First-principles data

Compound & Space group & Theory & me* [m₀] \\
\hline
PdZnLiF₆ & P4₂nm & r2SCAN & 2.50 \\
NpTl₂O₂F₄ & C2/m & r2SCAN & 28.00 \\
NpPb₂RbCl₈ & Pmmm & r2SCAN+rVV10 & 23.00 \\
CoAg₂SrF₈ & P1 & r2SCAN+U & 6.90 \\